DFT results

Mn3P (I-4), +1.6% uniaxial strain along [001] / DFT (PBEsol) (remark: doubtful) / magnetic moment 0.17 μB per atom
Ba3ZrTi2O9 (Amm2), +1% biaxial strain in the (001) plane, other dimensions held / HSE06 hybrid DFT / calculated band gap 3.55 eV
MgZn2HgSe4 (No. 39) / r2SCAN meta-GGA / electron effective mass 0.12 electron masses
SrVI4 (No. 10) / PET-OMat-S+D3(BJ) (machine-learned potential) / lowest optical phonon at the zone centre (negative if imaginary) 50.78 cm⁻¹
NaCuZrSe3 (No. 63) / SevenNet-0 (machine-learned potential) / lowest optical phonon at the zone centre (negative if imaginary) 37.56 cm⁻¹
Ti2FePt (No. 123) / WC / volume 13.8 Å³ per atom
Ti2CuAl4 (No. 166) / SevenNet-0 (machine-learned potential) (remark: doubtful: it relaxed to a cell whose proportions differ from the given one's by over 8%) / lowest optical phonon at the zone centre (negative if imaginary) 70.38 cm⁻¹
vanadium ditelluride (VTe2) (No. 187), ferromagnetic / vdW-DF2 / magnetic moment 0.32 μB per atom
Cd6Zn4Se2TeS7 (No. 6) / r2SCAN meta-GGA / formation energy -0.76 eV per atom
Pb2CaB6O12 (No. 148) / WC / electron effective mass 1.96 electron masses
Ba3SrFe2O9 (No. 164) / r2SCAN meta-GGA / lowest optical phonon at the zone centre (negative if imaginary) -223.0 cm⁻¹
MgAg2SiTe4 (I-42m) / PET-OMAD-S (machine-learned potential) / lowest optical phonon at the zone centre (negative if imaginary) 33.32 cm⁻¹
ferric arsenate (FeAsO4) (No. 5), cell parameters taken from FePO4 / mBEEF / magnetic moment 0.00 μB per atom
HfNbCGe (P-3m1), -1.2% biaxial strain in the (11-20) plane / r2SCAN meta-GGA / volume 14.8 Å³ per atom
Nb3Au (No. 129) / HSE06 hybrid DFT / calculated band gap 0.00 eV; vs lab value: Nb3Au (A15, Pm-3n): band gap = 0 eV (a metal, no gap)
Tl2PbSe3 (C2/m) / PET-OMAD-S (machine-learned potential) (remark: without LO-TO splitting) / highest zone-center phonon 122 cm⁻¹
SrNi3B (No. 74) / GAM / density of states within about 0.2 eV of the Fermi level 0.445 states/eV per atom
Ti2Sn (No. 194), -2.4% biaxial strain parallel to (10-10) / N12 / density of states within about 0.2 eV of the Fermi level 0.620 states/eV per atom / energy relative to the unstrained cell 18.08 meV/atom / mean in-plane stress, positive in tension -6.784 GPa
CoNi2Ga (P4/mmm), -1% biaxial strain in the (001) plane / r2SCAN meta-GGA / volume 11.2 Å³ per atom
Ca5Pb4Al (No. 123), at 2 GPa / r2SCAN+rVV10 / volume 27.2 Å³ per atom
CaMgSb (No. 139) / DFT-LDA / density of states within about 0.2 eV of the Fermi level 0.254 states/eV per atom
Sr3Rh7Cu2 (No. 166), at 10 GPa / AM05 / calculated band gap 0.00 eV
KCdFBrCl (No. 1) / PET-MAD-S 1.6 (machine-learned potential) / shear modulus (Hill average) 5.02 GPa / Young's modulus (Hill average) 13.57 GPa / highest zone-centre vibration of the computed cell 390.1 cm⁻¹ / energy relative to the Pm order with 57% unlike pairs 0.587 meV/atom / Poisson's ratio (Hill average) 0.351 / longitudinal speed of sound in a polycrystal 2.489 km/s
CrCo5Cu2 (No. 139) / HSE06 hybrid DFT (remark: doubtful: the cell isn't fully relaxed) / volume 12.4 Å³ per atom
IrPt12Ga3 (P4/mmm) / SevenNet-0 (machine-learned potential) / lowest optical phonon at the zone centre (negative if imaginary) 22.76 cm⁻¹
Ta2Sn3S6Se4 (No. 156), at 1 GPa / r2SCAN+rVV10 / volume 22.2 Å³ per atom
FGT (Fe3GeTe2) (No. 194) / r2SCAN+rVV10 / volume 19.5 Å³ per atom
Nb3VCr2Co2 (No. 63) / PET-OMat-S (machine-learned potential) / formation energy -0.01 eV per atom
Cd3Hg3S2Te4 (No. 156) / r2SCAN meta-GGA / lattice constant a 4.490 Å / lattice constant c 22.07 Å / density 6.523 g/cm³ / mean distance to the nearest neighbour 2.700 Å
trimanganese silicide (Mn3Si) (No. 225), uniaxial strain ε = -0.5% along [111] / v2-sregTM / magnetic moment 0.75 μB per atom
Sr2PdH4 (No. 139) / SevenNet-l3i5+D3(BJ) (machine-learned potential) (remark: without LO-TO splitting) / highest zone-center phonon 1724 cm⁻¹
Hf3CdHg2Ga6 (No. 12) / OFR2 / calculated band gap 0.00 eV